Calculated properties

B2GP-PLYP-D3(BJ)//ωB97X-D3(BJ) predicts that electron-impact cracking of NiCl2(PH3) gas to NiCl2⁺ + PH3 + 2e⁻ (remark: not checked against measurements; a ground state's spin is unsure) has a thermochemical threshold E_th(0 K) of 12.29 eV.
PBE0-D3(BJ)//ωB97X-D3(BJ) gives the gas-phase ion-pair formation e⁻ + Si(OMe)2(OtBu) → Si(OMe)2⁺ + OtBu⁻ + e⁻ (remark: not checked against measurements) a thermochemical threshold E_th(0 K) of 9.63 eV.
r2SCAN-D4//ωB97X-D3(BJ) gives the gas-phase dissociative electron attachment e⁻ + PdCp(NH2) → Pd(NH2) + Cp⁻ (remark: not checked against measurements) a thermochemical threshold E_th(0 K) of 0.74 eV.
r2SCAN-D4//ωB97X-D3(BJ) predicts that the gas-phase ion-pair formation e⁻ + CHF2CHF → CHF2CF⁺ + H⁻ + e⁻ (parent molecule: 1,2,2-trifluoroethyl radical) (remark: not checked against measurements) has a thermochemical threshold E_th(0 K) of 13.34 eV.
ωB97M-V//ωB97X-D3(BJ) gives the gas-phase dissociative ionization e⁻ + Al(vinyl)Cl2 → Al(vinyl)Cl + Cl⁺ + 2 e⁻ (remark: not checked against measurements) a thermochemical threshold E_th(0 K) of 18.19 eV.
ωB97M-V//ωB97X-D3(BJ) predicts that the gas-phase ion-pair formation e⁻ + Mo(C4H6)(CO)3 → Mo(CO)3⁻ + 1,3-C4H6⁺ + e⁻ (ligand: butadiene) (remark: not checked against measurements) has a thermochemical threshold E_th(0 K) of 10.01 eV.
ωB97M-V//ωB97X-D3(BJ) gives the reaction IrI4(g) + e⁻ → IrI3⁻(g) + I(g) (remark: not checked against measurements; a ground state's spin is unsure) a thermochemical threshold E_th(0 K) of -2.12 eV.
r2SCAN-D4//ωB97X-D3(BJ) predicts that the gas-phase dissociative electron attachment e⁻ + Cu(nacnac)(CO) → Cu(CO) + nacnac⁻ (nacnac: N,N'-dimethyl-2,4-pentanediiminato) (remark: not checked against measurements) has a thermochemical threshold E_th(0 K) of 2.92 eV.
CCSD(T)//ωB97X-D3(BJ) predicts that the gas-phase dissociative electron attachment e⁻ + TeHBr → TeH + Br⁻ (remark: not checked against measurements) has a thermochemical threshold E_th(0 K) of -1.28 eV.
ωB97M-V//ωB97X-D3(BJ) predicts that the gas-phase dissociative ionization e⁻ + Ta(NtBu)(NEtMe) → Ta(NEtMe)⁺ (rearranged) + NtBu + 2 e⁻ (remark: not checked against measurements; a ground state's spin is unsure) has a thermochemical threshold E_th(0 K) of 12.36 eV.
r2SCAN-D4//ωB97X-D3(BJ) predicts that the gas-phase dissociative ionization e⁻ + LaCl3(SMe2) → LaCl2(SMe2) + Cl⁺ + 2 e⁻ (remark: not checked against measurements) has a thermochemical threshold E_th(0 K) of 18.54 eV.
B2GP-PLYP-D3(BJ)//ωB97X-D3(BJ) predicts that the gas-phase dissociative ionization e⁻ + IrCp(CO)(SMe2) → IrCp(SMe2)⁺ + CO + 2 e⁻ (remark: not checked against measurements) has a thermochemical threshold E_th(0 K) of 9.07 eV.
CCSD(T)//ωB97X-D3(BJ) gives the gas-phase dissociative electron attachment e⁻ + SiCl2(OiPr) → SiCl(OiPr)⁻ + Cl (remark: not checked against measurements) a thermochemical threshold E_th(0 K) of 2.22 eV.
PBE0-D3(BJ)//ωB97X-D3(BJ) predicts that the gas-phase ion-pair formation e⁻ + 4-NCC6H4NH2 → C7H4N⁺ (SMILES N#Cc1cc[c]cc1) + NH2⁻ + e⁻ (parent molecule: 4-aminobenzonitrile) (remark: not checked against measurements) has a thermochemical threshold E_th(0 K) of 12.89 eV.
PBE0-D3(BJ)//ωB97X-D3(BJ) predicts that the gas-phase electron–C2F5Br collision process yielding the CF3CFBr⁺ fragment ion, a neutral F atom and 2 free electrons (parent molecule: bromopentafluoroethane) has a thermochemical threshold E_th(0 K) of 13.63 eV.
ωB97M-V//ωB97X-D3(BJ) gives the gas-phase dissociative electron attachment e⁻ + Hf(NMe2)3(OiPr) → Hf(NMe2)3 + OiPr⁻ (remark: not checked against measurements) a thermochemical threshold E_th(0 K) of 3.70 eV.
B2GP-PLYP-D3(BJ)//ωB97X-D3(BJ) gives the gas-phase dissociative electron attachment e⁻ + BCl2(OtBu) → BCl(OtBu) + Cl⁻ (remark: not checked against measurements) a thermochemical threshold E_th(0 K) of 1.49 eV.
r2SCAN-D4//ωB97X-D3(BJ) predicts that the gas-phase dissociative electron attachment e⁻ + HfCl3(NMe2) → HfCl2(NMe2)⁻ + Cl (remark: not checked against measurements) has a thermochemical threshold E_th(0 K) of 4.65 eV.
ωB97M-V//ωB97X-D3(BJ) gives the gas-phase dissociative electron attachment e⁻ + thiophene → C4H3S⁻ (SMILES [c]1ccsc1) + H (remark: not checked against measurements) a thermochemical threshold E_th(0 K) of 3.41 eV.
r2SCAN-D4//ωB97X-D3(BJ) predicts that the reaction GeHF2(g) + e⁻ → GeF2⁺(g) + H⁻(g) + e⁻ (remark: not checked against measurements) has a thermochemical threshold E_th(0 K) of 11.84 eV.
B2GP-PLYP-D3(BJ)//ωB97X-D3(BJ) predicts that the dipolar dissociation (DD) channel e⁻ + C2F3Cl → [CF2]⁻ + [CFCl]⁺ + e⁻ (gas phase) (parent molecule: chlorotrifluoroethylene) (remark: not checked against measurements) has a thermochemical threshold E_th(0 K) of 13.35 eV.
r2SCAN-D4//ωB97X-D3(BJ) predicts that the gas-phase dissociative electron attachment e⁻ + (CH2SiCl2)2 → C2H3Cl4Si2⁻ (SMILES Cl[Si]1(Cl)[CH][Si](Cl)(Cl)C1) + H (parent molecule: 1,1,3,3-tetrachloro-1,3-disilacyclobutane) (remark: not checked against measurements) has a thermochemical threshold E_th(0 K) of 0.94 eV.
r2SCAN-D4//ωB97X-D3(BJ) predicts that the gas-phase dissociative electron attachment e⁻ + MoCl2(PMe3) → MoCl(PMe3)⁻ + Cl (remark: not checked against measurements) has a thermochemical threshold E_th(0 K) of 3.80 eV.
CCSD(T)//ωB97X-D3(BJ) predicts that the gas-phase electron–GeH3F collision process yielding the GeH2F⁺ fragment ion, a neutral H atom and 2 free electrons (remark: not checked against measurements) has a thermochemical threshold E_th(0 K) of 11.86 eV.
B2GP-PLYP-D3(BJ)//ωB97X-D3(BJ) gives the gas-phase ion-pair formation e⁻ + NHtBu → (CH3)2CNH⁺ + CH3⁻ + e⁻ (parent molecule: tert-butylaminyl radical) (remark: not checked against measurements) a thermochemical threshold E_th(0 K) of 9.60 eV.
B2GP-PLYP-D3(BJ)//ωB97X-D3(BJ) gives electron-impact cracking of TaCl(OH) gas to TaCl⁺ + OH + 2e⁻ (remark: not checked against measurements; a ground state's spin is unsure) a thermochemical threshold E_th(0 K) of 13.10 eV.
PBE0-D3(BJ)//ωB97X-D3(BJ) gives the gas-phase dissociative ionization e⁻ + SbI2 → SbI⁺ + I + 2 e⁻ (remark: not checked against measurements) a thermochemical threshold E_th(0 K) of 10.14 eV.
r2SCAN-D4//ωB97X-D3(BJ) gives the gas-phase ion-pair formation e⁻ + SnMe2F → SnMe2⁺ + F⁻ + e⁻ (remark: not checked against measurements) a thermochemical threshold E_th(0 K) of 8.49 eV.
PBE0-D3(BJ)//ωB97X-D3(BJ) predicts that the gas-phase dissociative electron attachment e⁻ + Ge(SH)4 → Ge(SH)3 + SH⁻ (remark: not checked against measurements) has a thermochemical threshold E_th(0 K) of 0.83 eV.
ωB97M-V//ωB97X-D3(BJ) gives the gas-phase electron–TeCl(SH) collision process yielding the Te(SH)⁺ fragment ion, a neutral Cl atom and 2 free electrons (remark: not checked against measurements; a ground state's spin is unsure) a thermochemical threshold E_th(0 K) of 11.12 eV.
B2GP-PLYP-D3(BJ)//ωB97X-D3(BJ) gives the gas-phase dissociative ionization e⁻ + TeMe(SiH3) → TeMe + SiH3⁺ + 2 e⁻ (remark: not checked against measurements) a thermochemical threshold E_th(0 K) of 10.61 eV.
ωB97M-V//ωB97X-D3(BJ) gives the gas-phase dissociative ionization e⁻ + RhCp(PMe3) → RhCp⁺ + PMe3 + 2 e⁻ (remark: not checked against measurements; a ground state's spin is unsure) a thermochemical threshold E_th(0 K) of 8.39 eV.